Calculated properties

r2SCAN+SOC run on rhombohedral CdZn₄S₂Se₃ [R3m, #160] finished: electron effective mass = 0.14 m_e
r2SCAN run on SnLa2PbO6 [R3] finished: electron effective mass = 1.67 m_e
PBEsol run on monoclinic BaSrGa₂F₁₀ [C2, #5] finished: electron effective mass = 0.60 m_e
r2SCAN+rVV10 run on monoclinic ScAlO₃ [P2₁/m, #11] finished: electron effective mass = 2.17 m_e
PBEsol run on monoclinic K₂HgSeTe [P2₁/m, #11] finished: electron effective mass = 0.17 m_e
r2SCAN run on orthorhombic CsKMgSnS₄ [I222, #23] finished: electron effective mass = 0.44 m_e
LDA run on monoclinic Sn₃Pt₂S₁₀ [C2/m, #12], 2D sheet, layer count 1 (remark: doubtful) finished: electron effective mass = 0.55 m_e
PBEsol run on LiSrMgSiN3 [C2/m] finished: electron effective mass = 0.38 m_e
sX-LDA run on Mg4Ga2BiSbN8 [Pm] finished: electron effective mass = 0.16 m_e
rVV10 run on MgAu2F8 [C2/m] (remark: doubtful) finished: electron effective mass = 1.18 m_e
AM05 run on tetragonal KHI₂ [I4/mcm, #140] finished: electron effective mass = 0.31 m_e
mBEEF run on tetragonal Li₂TlCl₃ [P4̄m2, #115] finished: electron effective mass = 1.06 m_e
HSE06 run on cubic K₂SCl₆ [Fm3̄m, #225] finished: electron effective mass = 0.53 m_e
vdW-DF3-opt2 run on orthorhombic KLiCu₂Br₄ [I222, #23] finished: electron effective mass = 0.49 m_e
SCAN+rVV10 run on triclinic KC₂N₅H₄O₆ [P1, #1] (remark: doubtful) finished: electron effective mass = 4.11 m_e
MS0 run on orthorhombic ScInGaAl₂N₅ [C222₁, #20] finished: electron effective mass = 0.31 m_e
MS0 run on orthorhombic Fr₃KBr₄ [Cmmm, #65] finished: electron effective mass = 0.37 m_e
PBEsol run on CaHF [Pmc21] finished: electron effective mass = 1.18 m_e
rev-vdW-DF2 run on monoclinic SiSTe [P2₁/c, #14] finished: electron effective mass = 0.56 m_e
mBEEF run on trigonal MgSc₂SnO₆ [P3̄m1, #164] finished: electron effective mass = 0.63 m_e
r2SCAN run on tetragonal Ag₂HgBr₄ [I4̄2m, #121] finished: electron effective mass = 0.31 m_e
PBEsol run on trigonal TiSi₃O₈ [P3m1, #156] (remark: doubtful) finished: electron effective mass = 4.38 m_e
HSE06 run on trigonal RbScHgBr₆ [P312, #149] finished: electron effective mass = 0.70 m_e
r2SCAN run on tetragonal Cd₄SeSTe₂ [I4̄, #82] finished: electron effective mass = 0.10 m_e